With LDA, we obtain for Al$_2$Ga$_3$N$_4$P [Cm, monoclinic] a N(E) within ~0.4 eV of E$_F$ of 0.076 states/eV per atom. Calculations on VRb$_2$Cl$_3$F [Immm, orthorhombic] with r²SCAN+D3(BJ)-ATM (remark: not the ground state) yield a ΔH$_f$ of -2.33 eV/atom. Calculations on a hafnium dopant on a tantalum site in Al$_3$CoTa$_2$ [R$\bar{3}$m, rhombohedral] (1 of 8 replaced) with PBEsol yield a substitution energy E$_{sub}$ of -0.13 eV. Calculations on a CuAg$_8$(0 0 1) slab [P$\bar{1}$, triclinic] (18.3 Å thick layer) with HSE06 yield a calculated bandgap energy of 0.00 eV. With MACE-MPA-0 (machine-learned potential), we obtain for a MnTaTi$_2$(1 1 0) slab [P4/mmm, tetragonal] (4.2 Å thick layer) a γ$_{surf}$ of 1.89 J m⁻². With HSE06, we obtain for an arsenic dopant on a silicon site in Pd$_2$ZrSi$_2$ [I4/mmm, tetragonal] (1 of 10 replaced) a substitution energy E$_{sub}$ of 0.47 eV. Calculations on Cu$_3$AsS$_2$Se$_2$ [Fmm2, orthorhombic] with r²SCAN yield a lattice parameter along the a axis of 7.582 Å, a lattice constant b of 7.703 Å and a c lattice constant of 10.80 Å. Calculations on a chlorine dopant on a selenium site (6-fold site) in ZrPbK$_2$Se$_4$ [P2/m, monoclinic] (1 of 16 replaced) with r²SCAN yield a substitution energy E$_{sub}$ of -0.51 eV.